1. Tb4FeCr3O12 (P-1, #2), element: Tb: harmonic phonons (r2SCAN+rVV10, with PBEsol+U's Born charges) 1D u_rms(Tb) at 0 K (r2SCAN) 0.0304 Å, 1D u_rms(Tb) at 298 K (r2SCAN) 0.063 Å